- chalcopyrite silver gallium disulfide: r2SCAN meta-GGA ΔEf -0.64 eV per atom; vs measured: formation enthalpy = -302.8 kJ/mol, or -0.7846 eV/atom (298 K, EMF)